First-principles data

With rev-vdW-DF2, we obtain for Cp(ads) → cyclo[CCHCHCHCH](ads) + H(ads) on the Ru(101̄1) surface a C–H distance in the transition state, breaking bond of 1.65 Å, a ν‡ (magnitude of the imaginary frequency, fixed slab) of 884 cm⁻¹, a net QTAIM charge on the adsorbate in the transition state of -0.65 e and a ZPE(TS) − ZPE(reactant state) of -0.15 eV. With rev-vdW-DF2, we obtain for the step in which adsorbed CCHCHCO and adsorbed O react to give adsorbed CCCHCO and adsorbed OH on Mo(110) a C–H distance in the transition state, breaking bond of 1.78 Å, a forming H-O bond distance at the TS of 1.07 Å, a ν‡ (magnitude of the imaginary frequency, fixed slab) of 388 cm⁻¹, a net QTAIM charge on the adsorbate in the transition state of -2.79 e and a ZPE(TS) − ZPE(reactant state) of -0.14 eV.